Computed values

| formula | symmetry | case | method | remark | result |
|---|---|---|---|---|---|
| anatase (TiO2) | - | vacancy-fluorine pair (V_Ti–F_O) | r2SCAN | - | pairing energy ((F_O–V_Ti)^{-3} formed from F_O^{+1} + V_Ti^{-4}, isolated defects minus complex) 0.77 eV |
| Ag2MgGeS4 | I-4 | nitrogen substituting for sulfur (N_S), in the growth regime where the defect forms most readily | r2SCAN with HSE06 band edges | - | formation energy (EF = Eg/2) 2.90 eV |
| cuprite Cu2O | - | hydrogen-chlorine pair (H_i–Cl_O) | r2SCAN | - | trap level Et − Ev (+1/0) -0.12 eV; trap level Et − Ev (0/−1) 0.80 eV; trap level Et − Ev (−1/−2) 0.96 eV |
| Ba4In2Te2Se5 | P4/mbm | nickel substituting for indium (Ni_In), in the growth regime where the defect forms most readily | r2SCAN+rVV10 with HSE06 band edges | - | formation energy (EF = Eg/2) 0.63 eV |
| In3GaN4 | Cm | N on Ga's site | r2SCAN with HSE06 band edges | - | trap level Et − Ev (+2/+1) 0.98 eV; trap depth Ec − Et (+2/+1) 0.03 eV; trap level Et − Ev (+1/0) 1.00 eV; trap depth Ec − Et (+1/0) 0.01 eV |
| monoclinic HfO2 | P21/c | silicon-indium pair (Si_Hf–In_Hf) | PBE0 | some electrons of In_Hf–Si_Hf(-3) may be the host's own; some electrons of Si_Hf(-2) may be the host's own | pairing energy ((In_Hf–Si_Hf)^{-3} formed from In_Hf^{-1} + Si_Hf^{-2}, isolated defects minus complex) -0.15 eV |
| Sc2S1.9Se1.1 | Fddd | chemically disordered alloy | HSE06 | - | calculated band gap 1.72 eV |
| Ni0.5Mg0.5WO4 | P2/c | chemically disordered alloy | r2SCAN+U | - | enthalpy of mixing 0.6 meV per atom; Ω (regular solution model) 0.015 eV per shared site; total spin moment per atom 0.00 Bohr magnetons per atom; ρ 7.40 g/cm^3; relative volume deviation from Vegard's law 0.0 % |
| (110) GaCrTeO6 surface | P42nm | top layer 3 O, then Ga2Cr2Te2O6, from the bulk band edges | HSE06 | - | ionization energy 8.39 eV |
| CaV1.25Al0.75O4 | Pnma | chemically disordered alloy | r2SCAN+U | - | enthalpy of mixing 11.1 meV per atom; Ω (regular solution model) 0.165 eV per shared site; ρ 4.39 g/cm^3; relative volume deviation from Vegard's law 0.1 % |
| C16H26Cu2N4O12 | P-1 | (10-1) surface, ending in H (out of CH3O2) over H (out of H2O), CH (out of CH2O), H, C, H, 2 H, H, O, HO (out of CH2O), C, HO (out of H2O), C3N, CH2O2 (out of CH3O2) and O, from the bulk band edges | HSE06 | - | ionization energy 6.36 eV |
| HgCd3Te4 | I-42m | antisite mercury on the cadmium sublattice (Hg_Cd), 2b (0 0 0.5), allowed μi giving the lowest defect E_form | r2SCAN+rVV10 with HSE06 band edges | - | ΔEf(q = +2) with the Fermi energy at the VBM 0.64 eV; ΔEf(q = +1) with the Fermi energy at the VBM 0.40 eV; ΔEf(q = 0) with the Fermi energy at the VBM 0.01 eV |
| GaAlN2 | P3m1 | silicon substituting for aluminum (Si_Al) | r2SCAN with HSE06 band edges | - | trap level Et − Ev (+1/0) 4.17 eV; trap depth Ec − Et (+1/0) 0.04 eV |
| CaF2 | Fm-3m | hydrogen-lanthanum pair (H_i–La_Ca) | HSE06 | La_Ca–H_i(+2) is lower with its parts further apart | trap level Et − Ev (+2/0) 4.91 eV; trap depth Ec − Et (+2/0) 4.54 eV |
| (001) Ca3InP3 surface | Pnma | top layer Ca, then Ca and P | r2SCAN | - | surface energy 0.68 J m⁻² |
| AgAuTe4 | P2/c | (21-2) surface, ending in Te over Te and Ag2Au2Te4 | r2SCAN+rVV10 | - | surface energy 0.47 J m⁻² |
| SrMgSbF | P4/nmm | vacancy on the fluorine sublattice (V_F), in the growth regime where the defect forms most readily | r2SCAN with HSE06 band edges | - | formation energy (EF = Eg/2) 0.24 eV |
| MnPd2Te6 | C2/m | - | r2SCAN+rVV10 | - | E_exf 25.9 meV/Å²; exfoliation energy per atom 116 meV per atom; exfoliation energy relative to a lower-energy bulk stacking 32.2 meV/Å²; N(EF) of the monolayer 0.31 per eV per atom; work function W of the 2D sheet 4.69 eV |
| Bi7Ta3O18 | P1 | tantalum self-interstitial (Ta_i), in the growth regime where the defect forms most readily | r2SCAN with HSE06 band edges | further charges may be stable | ΔEf(q = +5) with the Fermi energy at the VBM -7.39 eV; ΔEf(q = +3) with the Fermi energy at the VBM -1.68 eV; ΔEf(q = +2) with the Fermi energy at the VBM 1.27 eV; ΔEf(q = +1) with the Fermi energy at the VBM 4.15 eV |
| wurtzite-stannite Cu2ZnSiS4 | - | antisite zinc on the silicon sublattice (Zn_Si), in the growth regime where the defect forms most readily | r2SCAN with HSE06 band edges | - | formation energy (EF = Eg/2) 0.69 eV |
| (101) AgCuIn2Te4 surface | I-4 | top layer Te, then In and Te and, on the other side, top layer Cu, then Te and Ag | r2SCAN+rVV10 | - | average surface energy of the two slab faces 0.46 J m⁻²; directionally averaged mean tensile surface stress f 0.3 N/m |
| Zr6CuAs2 | P-62m | (0001) surface, ending in Zr3Cu over Zr3As2 | r2SCAN | - | workfunction 3.44 eV |
| K2MnF6 | P63mc | (11-20) surface, ending in 2 F over K2MnF2 | r2SCAN+U | - | surface energy 0.29 J m⁻² |
| BiCuO2 | P21/m | antisite bismuth on the copper sublattice (Bi_Cu), in the growth regime where the defect forms most readily | r2SCAN+rVV10 with HSE06 band edges | further charges may be stable | ΔEf(q = +2) with the Fermi energy at the VBM -0.47 eV; ΔEf(q = +1) with the Fermi energy at the VBM 1.30 eV; ΔEf(q = 0) with the Fermi energy at the VBM 3.12 eV |